| Compound | System | Theory | Remark | Cl–Ta bond length [Å] | Height above the topmost non-hydrogen atom of the adsorbate-free surface [Å] |
|---|---|---|---|---|---|
| clean Rh(111) | Cl atom (in Cl4Ta; bonded to Ta) of the adsorbed product of the step TaCl5 → TaCl4* + Cl*, coverage 1.01 per nm² | r²SCAN+rVV10 | the product may have lower forms | 2.31 | 3.6 |